DFT results

[PBEsol] hydroxylated α-cristobalite SiO2(101) (single silanols, 4.9 OH/nm²), band of the antisymmetric In-O stretch of OH bonded to In (one mode per cell) at the reacting site before the step In-O-H* + HfCl4 → In-O-HfCl3* + HCl (earlier: InMe3 binds at O-H and loses Me as CH4, then H2O replaces the grafted group's Me with OH, releasing CH4 (twice)), lateral cell size 1.6 nm² (remark: not checked against measurements): IR intensity per cell from the dynamic dipole normal to the surface = 0.7 km/mol